First-principles data

| Formula | System | Theory | Remark | Result |
|---|---|---|---|---|
| monoclinic zirconium oxide | Sr_Zr-Fᵢ complex, in its lowest form at each charge | hybrid DFT (HSE06) | it may have changed its form; not checked against measurements | change in formation energy at -2% biaxial strain in the (001) plane (charge -3, Fermi level at the valence band top) 636 meV |
| cubic calcium fluoride | Hᵢ center, net spin 0 μB at charge +1 and 1 μB at charge 0 | DD-r2SCAN | one charge is never the lowest (negative U); one vibration describes it poorly; such values missed their lab check | Huang Rhys factor (charge +1, from the geometry of charge 0) 92; effective phonon energy (charge +1, along the +1/0 configuration coordinate) 74 meV; effective phonon energy (charge 0, along the +1/0 configuration coordinate) 43 meV |